{"formula": "rutile GeO2", "sg": "P42/mnm", "case": "Sb on Ge's site next to a vacancy of Ge, charge -2, spin 1/2, about C1 symmetry, nucleus: Sb with 6 O at 1.86 to 2.04 Å, part of the defect, 4.44 Å from the atom with the most spin", "xc": "r2SCAN on HSE06 geometries", "remark": "the isotropic part lacks core polarization; in a test radical the isotropic part was over 25% off the all-electron value", "isotropic ¹²¹Sb hyperfine coupling constant [MHz]": -6.80, "axial component (A∥ − A_iso)/2 of the antimony-121 hyperfine tensor [MHz]": 0.18}